Ba2Sr2SSe3 in Pmmm by WC => calculated band gap 2.02 eV
Cu1 Ga3 Sc2 in P3m1 by HSE06 (remark: without LO-TO splitting) => highest optical phonon frequency at Γ 271 cm^-1